DFT results

free-standing rutile (P42/mnm) SnO2(110) slab with 6 cation layers, p(2×1), clean surfaces, 1 Ti on Sn sites per 43 Å², dopants in the top cation layer / r2SCAN+rVV10 (remark: not checked against measurements) / mean doping-induced bond-vector change in cation layer 1 from the dopant-side face: 0.08 Å / mean doping-induced bond-vector change in cation layer 2 from the dopant-side face: 0.01 Å / mean doping-induced bond-vector change in cation layer 3 from the dopant-side face: 0.00 Å / mean doping-induced bond-vector change in cation layer 4 from the dopant-side face: 0.00 Å / mean doping-induced bond-vector change in cation layer 5 from the dopant-side face: 0.00 Å / mean doping-induced bond-vector change in cation layer 6 from the dopant-side face: 0.00 Å
freestanding Hf0.5Zr0.5O2 membrane with (100) faces and 6 cation layers, derived from the polar oIII polymorph (Pca2_1), polar c axis, Hf/Zr ordered in alternate planes, 1 × 2 lateral cell, clean slab, 2 substitutional La at Hf sites with 1 vacant O site per 51 Å² cell, dopants in the middle of the slab / r2SCAN+rVV10 (remark: not checked against measurements; the doped film is only metastable) / average bond-vector distortion on doping, cation layer 1 counted from the higher-vacuum-level face of the undoped film: 0.35 Å / average bond-vector distortion on doping, cation layer 2 counted from the higher-vacuum-level face of the undoped film: 0.45 Å / average bond-vector distortion on doping, cation layer 3 counted from the higher-vacuum-level face of the undoped film: 0.45 Å / average bond-vector distortion on doping, cation layer 4 counted from the higher-vacuum-level face of the undoped film: 0.12 Å / average bond-vector distortion on doping, cation layer 5 counted from the higher-vacuum-level face of the undoped film: 0.05 Å / average bond-vector distortion on doping, cation layer 6 counted from the higher-vacuum-level face of the undoped film: 0.03 Å